DFT results

crystal, space group, system, lab value, functional, remark, result
Ag2 Al1 La1 Mg1, "I-4m2, no. 119", -, -, r2SCAN meta-GGA, -, density of states within about 0.2 eV of the Fermi energy 0.773 states/eV per atom
Al1 As2 In3 Sb2, "R3m, no. 160", -, -, DFT (PBEsol), -, E_form -0.13 eV per atom
AlB2-type ScB2, "P6/mmm, no. 191", -, -, DFT-LDA, -, density of states within about 0.2 eV of the Fermi energy 0.311 states/eV per atom; Fermi velocity averaged over the Fermi surface 5.981 10⁵ m/s
Al2 C1 O1, "R-3m, no. 166", -, -, r2SCAN meta-GGA, -, average electron effective mass 0.30 m_0
F1 N2 Rb2, "C2/m, no. 12", -, -, r2SCAN meta-GGA, -, unit-cell parameter a 7.322 Å; b-axis lattice constant 3.997 Å; c-axis length 7.943 Å; density 3.364 g/cm^3; average distance from each atom to its closest neighbor 2.154 Å; mean nearest-neighbour (NN) distance of rubidium for a coordination number of 8 2.978 Å
hcp Co, -, "ε_[1-100] = +2%, uniaxial", "unstrained Co (P63/mmc): band gap 0 eV (a metal, no gap)", r2SCAN meta-GGA, -, calculated bandgap energy 0.00 eV
Al9 Nb2 Ta1, "Fmmm, no. 69", -, -, OFR2, -, E_form -0.42 eV per atom
Ge1 Nb1 Ni1, "P-62m, no. 189", -, -, r2SCAN meta-GGA, -, cell volume per atom 14.2 A^3/atom
O4 Pb3, "Pbam, no. 55", -, -, HSE06 hybrid DFT, -, calculated Eg^dir 2.588 eV
orthorhombic MgSiN2, Pna21, -0.8% biaxial strain in the (001) plane, -, MS0, -, cell volume per atom 10.5 A^3/atom
Cd3 Pb1 Se1 Te3, "Pmm2, no. 25", -, -, EV93, -, mean high-frequency relative permittivity 7.212; n∞ (orientational average) 2.686
Ta2 W1, "P-1, no. 2", -, -, MACE-MPA-0 (machine-learned potential), -, cell volume per atom 17.4 A^3/atom
C4 Ru2 V1 W1, "Pmm2, no. 25", -, -, HSE06 hybrid DFT, -, density of states within about 0.2 eV of the Fermi energy 0.120 states/eV per atom
ordered Sn0.25Ge0.125Si0.625, "R3m, no. 160", -, -, r2SCAN meta-GGA, -, E_form 0.14 eV per atom
In1 Nb2 Rh2, "I4/mmm, no. 139", -, -, optPBE-vdW, -, cell volume per atom 17.3 A^3/atom
Ba2CdTe2F2, P-4m2, on the lattice of Ba2ZnTe2F2, -, HSE06 hybrid DFT, without LO-TO splitting, highest phonon wavenumber at q = 0 (without LO–TO splitting) 266 1/cm
K2 Li1 Na1 Te2, "P-4m2, no. 115", -, -, DSH, -, calculated bandgap energy 3.94 eV
As2 Bi2 S1 Te5, "R3m, no. 160", -, -, rVV10, -, cell volume per atom 31.0 A^3/atom
Al3P2As, Pmn21, -, -, GFN1-xTB (tight binding), without LO-TO splitting, highest phonon wavenumber at q = 0 (without LO–TO splitting) 423 1/cm
Mg1 Pd4 Y1, "F-43m, no. 216", -, -, r2SCAN meta-GGA, -, E_form -0.71 eV per atom
Hf2Ru, P-3m1, -, -, MACE-MPA-0 (machine-learned potential), -, cell volume per atom 18.5 A^3/atom
In1 S3 Si1, "P-31m, no. 162", -, -, r2SCAN+D4, -, E_form -0.80 eV per atom
Pd3 Rh1 Zn4, "P4/mmm, no. 123", -, -, PBEsol+SOC, -, calculated bandgap energy 0.00 eV
Hg6 S3 Se2 Te1, "P3m1, no. 156", -, -, r2SCAN meta-GGA, -, density 7.640 g/cm^3; unit-cell parameter a 4.324 Å; average distance from the Hg site to its 4 nearest neighbors 2.655 Å